## Al2SSe2(100) [No. 44], t_film = 11.4 Å
rMS-RPBEl results
remark: doubtful: it includes the strain energy of another functional's geometry
surface energy: 0.33 J/m2

## lithium peroxide(11-20) [No. 187], t_film = 4.7 Å
HSE06 results
surface energy: 0.99 J/m2

## Au5Ag2 [C2/c], (001) surface, 11.2 Å film
PBEsol results
surface energy: 1.21 J/m2

## Zn5Au(10-10) [No. 189], t_film = 12.4 Å
HSE06 results
remark: doubtful: it includes the strain energy of another functional's geometry
surface energy: 0.97 J/m2

## AlPd2Y3(110) [No. 123], t_film = 4.9 Å
AM05 results
remark: doubtful: it includes the strain energy of another functional's geometry
surface energy: 1.19 J/m2

## SnVS4(110) [No. 74], t_film = 4.9 Å
r2SCAN results
surface energy: 0.26 J/m2

## RuCeSi3(100) [No. 107], t_film = 8.3 Å
PBEsol results
surface energy: 1.61 J/m2

## FeVTi2(110) [No. 123], t_film = 8.3 Å
r2SCAN results
surface energy: 2.30 J/m2